According to transition-state theory on ωB97M-V//r²SCAN+rVV10, tricarbonyl(trimethylenemethane)ruthenium adsorbed on a full inhibitor layer of hexafluoroacetylacetone (enol) (bound by Hhfac + NH2* → C5HO2F6* + NH3; 1.7 per nm²), less one molecule per cell, on amorphous Si3N4 with surface densities of 4.3 NH2 and 4.3 NH per nm² (1.16 nm² surface unit cell, gas-phase pressure of 10 Pa) (remark: not checked against measurements; one patch of a glass that a learned potential made; the slab has a lower form; with estimated vibrations) has a log10(equilibrium coverage) of the molecularly adsorbed species at 250 °C, as a fraction of sites and with reactions neglected of -6.5. According to transition-state theory on rev-vdW-DF2//r²SCAN+rVV10, MoCl5 adsorbed on a full inhibitor layer of 1,3-dimethylimidazol-2-ylidene (bound by IMe + H* → C5H9N2*; 0.7 per nm²) on OH-terminated amorphous SiO2 (4.1 OH nm⁻²) (1.45 nm² surface unit cell, gas-phase pressure of 10 Pa) (remark: not checked against measurements; one patch of a glass that a learned potential made; the slab has a lower form; with estimated vibrations) has a log10(equilibrium coverage) of the molecularly adsorbed species at 400 °C, as a fraction of sites and with reactions neglected of -0.1. At the transition-state theory on r²SCAN+rVV10 level, MoO2Cl2 adsorbed on a full inhibitor layer of 2,2,6,6-tetramethyl-3,5-heptanedione (enol) (bound by Hthd → C11H19O2* + ½ H2; 1.3 per nm²), less one molecule per cell, on bare Mo(110) (1.54 nm² cell, gas at 10 Pa) (remark: not checked against measurements; with estimated vibrations) shows a log10(equilibrium coverage) of the molecularly adsorbed species at 400 °C, as a fraction of sites and with reactions neglected of 0.0. At the transition-state theory on rev-vdW-DF2//r²SCAN+rVV10 level, TaCl5 adsorbed on a full inhibitor layer of aniline (bound by aniline → C6H6N* + ½ H2; 1.9 per nm²), less one molecule per cell, on clean Ru(0001) surface (1.57 nm² surface unit cell, gas-phase pressure of 10 Pa) (remark: not checked against measurements; with estimated vibrations) shows a log10(equilibrium coverage) of the molecularly adsorbed species at 400 °C, as a fraction of sites and with reactions neglected of 0.0. At the transition-state theory on rev-vdW-DF2//r²SCAN+rVV10 level, tricarbonyl(trimethylenemethane)ruthenium adsorbed on a full inhibitor layer of acetic acid (bound by AcOH → C2H3O2* + ½ H2; 5.6 per nm²), less one molecule per cell, on clean TiN(100) (1.78 nm² surface unit cell, gas-phase pressure of 10 Pa) (remark: not checked against measurements; with estimated vibrations) shows a log10(equilibrium coverage) of the molecularly adsorbed species at 250 °C, as a fraction of sites and with reactions neglected of -5.9. According to transition-state theory on rev-vdW-DF2//r²SCAN+rVV10, SiH2I2 adsorbed on a full inhibitor layer of aniline (bound by aniline → C6H6N* + ½ H2; 5.4 per nm²), less one molecule per cell, on clean Cu(111) surface (1.48 nm² surface unit cell, gas-phase pressure of 10 Pa) (remark: not checked against measurements; with estimated vibrations) has a log10(equilibrium coverage) of the molecularly adsorbed species at 400 °C, as a fraction of sites and with reactions neglected of -11.2. At the transition-state theory on rev-vdW-DF2//r²SCAN+rVV10 level, tricarbonyl(trimethylenemethane)ruthenium adsorbed on a full inhibitor layer of butanethiol (bound by BuSH + OH* → C4H9S* + H2O; 2.7 per nm²), less one molecule per cell, on OH-terminated amorphous TiO2 (4.1 OH nm⁻²) (1.46 nm² surface unit cell, gas-phase pressure of 10 Pa) (remark: not checked against measurements; one patch of a glass that a learned potential made; with estimated vibrations) shows a log10(equilibrium coverage) of the molecularly adsorbed species at 250 °C, as a fraction of sites and with reactions neglected of -9.4. According to transition-state theory on HSE06-D3(BJ)//r²SCAN+rVV10, MoO2Cl2 adsorbed on a full inhibitor layer of 1,2-ethanedithiol (bound by ethanedithiol + OH* → C2H5S2* + H2O; 2.7 per nm²), less one molecule per cell, on OH-terminated amorphous Al2O3 (7.2 OH nm⁻²) (1.11 nm² surface unit cell, gas-phase pressure of 10 Pa) (remark: not checked against measurements; one patch of a glass that a learned potential made; the slab has a lower form; with estimated vibrations) has a log10(equilibrium coverage) of the molecularly adsorbed species at 400 °C, as a fraction of sites and with reactions neglected of -2.4. At the transition-state theory on rev-vdW-DF2//r²SCAN+rVV10 level, (cyclopentadienyl)tris(dimethylamido)hafnium adsorbed on a full inhibitor layer of trimethoxy(phenyl)silane (bound by SiPh(OMe)3 → SiC9H13O3* + ½ H2; 1.3 per nm²) on clean W(110) surface (1.48 nm² surface unit cell, gas-phase pressure of 10 Pa) (remark: not checked against measurements; with estimated vibrations) shows a log10(equilibrium coverage) of the molecularly adsorbed species at 250 °C, as a fraction of sites and with reactions neglected of -6.2. At the transition-state theory on HSE06-D3(BJ)//r²SCAN+rVV10 level, tetrakis(dimethylamido)hafnium adsorbed on a full inhibitor layer of benzenethiol (bound by PhSH + OH* → C6H5S* + H2O; 4.2 per nm²) on OH-terminated amorphous HfO2 (6.7 OH nm⁻²) (1.19 nm² surface unit cell, gas-phase pressure of 10 Pa) (remark: not checked against measurements; one patch of a glass that a learned potential made; with estimated vibrations) shows a log10(equilibrium coverage) of the molecularly adsorbed species at 250 °C, as a fraction of sites and with reactions neglected of -8.1.